First-principles data

NiCp(NO) adsorbed on Ni-terminated δ-Ni2Si(100) (axes b < a < c) by rev-vdW-DF2 (remark: this method missed its lab check) -> adsorption energy (negative if bound) -2.93 eV, formation energy (against Ni(s), CH4(g), NH3(g), H2O(g) and H2(g)) 6.25 eV
Au cluster of 6 atoms on the Si(111) surface, each top Si site bearing a single CH3, most favorable adsorption geometry found, cluster unreacted with the surface by HSE06+D3(BJ)//r2SCAN+rVV10 (remark: the same calculation in r2SCAN+rVV10 missed its lab check; may include a change of the surface itself) -> binding energy per atom against isolated adatoms (positive if bound) 1.74 eV